clean RuAl(110), surface Ru atom (bonded to 6 Al and 4 Ru, and to 3 C and Ru of the adsorbate; 0.4 Å above the adsorbate-free surface's top heavy atom) beside reacted (benzene)(1,3-cyclohexadiene)ruthenium (split into C12H13Ru (on Al and Ru) and H (on Ru)), coverage 1.00 per nm²
functional: r2SCAN+rVV10
remark: other products may be lower
Ru–Ru_ads bond length: 3.01 Å